Computed values

Q: What does DFT (r2SCAN) give for LiCeCu2P2 in P-3m1?
A: The mean Bader charge on lithium atoms is 0.86 e, the mean Bader charge on cerium atoms is 1.58 e, the mean Bader charge on copper atoms is 0.05 e and the mean Bader charge on phosphorus atoms is -1.27 e.

Q: What does DFT (r2SCAN) give for tetragonal Y2MgIn2 intermetallic in P4/mbm?
A: The mean Bader charge on yttrium atoms is 1.50 e, the mean Bader charge on magnesium atoms is 1.12 e and the mean Bader charge on indium atoms is -2.07 e.